First-principles data

Q: What does r2SCAN give for the S-N pair (S_{O}–N_{O}) in wurtzite ZnO (charge +2, C1 symmetry, local vibrational mode: the 2nd highest of 4, shared by the defect's S and N, in a phonon gap) (remark: its lab check passed, but had no case like this)?
A: The harmonic wavenumber shift Δν for ¹⁵N-for-¹⁴N substitution at the defect's nitrogen atom is -5.0 cm^-1 and the vibrational isotope shift Δν in the harmonic approximation with the defect's S changed from ³²S to ³⁴S is -1.4 cm^-1.

Task: estimate the PBEsol on HSE06 geometries result for Ca on Ga's site next to Ge on Ga's site in wurtzite GaN [P63mc] (charge +1, spin 1/2, about C1 symmetry, nucleus: Ca with 4 N at 2.19 to 2.27 Å, part of the defect, 2.25 Å from the atom with the most spin).
Answer: ⁴³Ca quadrupolar coupling constant C_Q -1.05 MHz and net spin within the atom's Voronoi cell 0.032 electrons

Q: What does DD-PBE0 on r2SCAN geometries give for an extra Ni atom in amorphous MgSiO3 (charge +1, Fermi level at mid-gap, mean over cells' lowest sites) (remark: not checked against measurements; a learned potential made the glass; the glass settled further in some cells)?
A: The incorporation energy relative to an isolated Ni atom is -3.02 eV.

Task: estimate the HSE06 result for a substitutional Pd dopant (Pd_{C}) in diamond (C) (charge -2, spin 1, about C3v symmetry, nucleus: C with 4 C at 1.49 to 1.57 Å, 2.56 Å from the atom with the most spin, mean of 6 alike).
Answer: isotropic ¹³C hyperfine coupling constant -6.15 MHz, ¹³C anisotropic hyperfine parameter b (A∥ = a + 2b) -0.42 MHz, net spin within the atom's Voronoi cell 0.009 electrons, local s-channel spin population (PAW-sphere projection) -0.002 electrons and integrated p spin density inside the atomic PAW sphere -0.010 electrons